formula & space group & functional & result \\
\hline
Sc2SnTe & I41/amd & r2SCAN+rVV10 & DOS(EF) (with SOC) 0.18 per eV per atom \\
Ca2CoPt3Si4 & P-4m2 & r²SCAN & DOS(EF) (with SOC) 0.42 per eV per atom; atomisation energy per atom including spin-orbit effects 5.18 eV/atom \\